diffusion of the pair of substitutional Cl and a vacancy on Ni sites along the Σ9 (221)[1-10] symmetric tilt grain boundary in CsCl-type NiAl was studied in DFT-r2SCAN (remark: not checked against measurements; the defect's lowest form includes an antisite, and might come apart), where its E_segr vs the same defect in bulk NiAl (<0 = bound) equals -1.59 eV.
The reaction O-Zr(C5H5)(NMe2)2* + H2O → O-Zr(C5H5)(NMe2)(OH)* + HNMe2 (co-reactant's ligand exchange; following O-H* + ZrCp(NMe2)3 → O-Zr(C5H5)(NMe2)2* + HNMe2; the grafted Zr is bonded to one O and one OH of the surface) on hydroxylated hexagonal La2O3(0001) at a coverage of 10.0 OH per nm² (1.20 nm² cell) was studied in RPBE//r2SCAN+rVV10 (remark: not checked against measurements), where its adsorption energy before reaction (negative if bound) equals -0.25 eV, its energy of the separated products relative to the separated reactants equals -1.18 eV, its E(adsorbed products) − E(separated reactants), before desorption equals -0.47 eV and its ΔE_des of the gaseous product equals -0.71 eV.